First-principles data

orthorhombic W2CoPt5 (Amm2) by DFT-PBEsol -> density of states within about 0.4 eV of the Fermi level 0.790 states/eV per atom, energy of mixing from WCo3 and WPt3 in the P63/mmc structure 19.43 meV/atom
orthorhombic Ba3NiRu2Ir3Sb6 (F222) by DFT-PBEsol -> volume 24 Å³/atom
La2Rh2Pd, film with its surfaces parallel to the (100) planes, approximately 9 Å thick, indexed in the ordered unit cell, with Lu on the outermost La sites by DFT-PBEsol -> calculated band gap 0.0 eV
orthorhombic CuSn2 (Pnma), (001) facet, 17.6 Å thick layer by DFT-PBEsol -> work function 4.4 eV
orthorhombic BaNiSi (Cmce), (001) facet, 11.3 Å thick layer by DFT-HSE06 -> calculated band gap 0.0 eV
tetragonal Ga2PAs (P-4m2), neutral vacancy on the arsenic sublattice, relative to the pure elements, supercell of 32 atoms by DFT-r2SCAN (remark: doubtful) -> defect formation energy 3.7 eV
monoclinic Ir8Ni3 (C2/m), (100) facet, 8.1 Å thick layer by DFT-PBEsol -> work function 5.3 eV
hexagonal ZrFe6P4 (P-6m2), neutral vacancy on the phosphorus sublattice (9-fold site), calculated in a cell of 33 atoms by DFT-r2SCAN (remark: doubtful) -> mean outward shift of the defect site's first shell of neighbours -0.171 Å, largest shift of a host atom 0.279 Å
rhombohedral Hf9Se2S16 (R3m), long dopant–dopant distance by PET-OMat-S (machine-learned potential) (remark: doubtful: it includes the strain energy of another functional's geometry) -> interaction energy of the pair (negative for attraction) -0.002 eV
tetragonal BaMnFeAs2 (I-4m2), cadmium at the manganese position, 1 in every 5 substituted by DFT-PBEsol (remark: doubtful) -> density of states within about 0.4 eV of the Fermi level 0.786 states/eV per atom, spin polarisation near the Fermi level -12.84 %, net spin moment of the cell 12.93 μB, largest spin moment on one atom 2.101 μB
Ca2Au2MgZn3Ga2 (C2) by DFT-r2SCAN -> mean distance from Zn to its 8 nearest neighbours 2.779 Å, mean distance from Mg to its 8 nearest neighbours 2.819 Å
rhombohedral InGaF6 (R-3), (11-20) facet, 10.3 Å thick layer by DFT (LDA) (remark: doubtful: it includes the strain energy of another functional's geometry) -> surface energy 0.9 J/m2
orthorhombic V7Ru5 (Cmmm) by PET-MAD-S 1.6 (machine-learned potential) -> volume 13 Å³/atom
orthorhombic Ba2In (Pnma), (010) facet, 8.8 Å thick layer by r2SCAN-L -> work function 2.6 eV
tetragonal Rb2HgGeSe4 (I-4) by DFT-r2SCAN -> energy of formation -0.8 eV/atom
monoclinic K2ThAu2Te4 (C2/m) by DFT-HSE06 -> calculated band gap 1.4 eV
rhombohedral SrNiCu2Ga4 (R-3m), palladium at the nickel position, 1 in every 4 substituted by r2SCAN+rVV10 -> density of states within about 0.4 eV of the Fermi level 0.332 states/eV per atom
La2Ir3CuAl4 (C222), neutral Al interstitial, 30-atom cell by OFR2 -> density of states within about 0.4 eV of the Fermi level 0.622 states/eV per atom
platinum, film with its surfaces parallel to the (111) planes, t ≈ 9 Å, outermost Pt atoms replaced with Co by PBEsol+DMFT -> largest lasting moment of a d shell in the paramagnet 1.928 μB, largest instantaneous moment of a d shell 2.001 μB
ZrIr2Si, (001) film, about 10 Å thick (on the ordered crystal's own axes), with Ni for the outermost Ir by DFT-PBEsol -> density of states within about 0.2 eV of the Fermi level 0.554 states/eV per atom
monoclinic Sr2In3Bi2 (C2/m), (110) facet, 9.5 Å thick layer by DFT-PBEsol -> mean distance to the nearest neighbour 3.095 Å, distance between the film's outermost nuclei 7.690 Å, shortest distance between two atoms 2.934 Å
monoclinic YSc3Al2N6 (Cm) by DFT-HSE06 -> energy of formation -1.6 eV/atom
alpha-hafnium diantimonide, (010) facet, 11.2 Å thick layer by DFT-HSE06 (remark: doubtful) -> density of states within about 0.2 eV of the Fermi level 0.288 states/eV per atom
tetragonal In2AsSb (P4/nmm), (100) facet, 11.3 Å thick layer by DFT (LDA) (remark: doubtful: it includes the strain energy of another functional's geometry) -> surface energy 0.5 J/m2